* Nb1 Ni2 Pt2 Ta1 in Pmm2, #25: r2SCAN meta-GGA (remark: doubtful: it includes the strain energy of another functional's geometry) energy of mixing from NbNiPt and TaNiPt in the Pmmn structure 1.944 meV/atom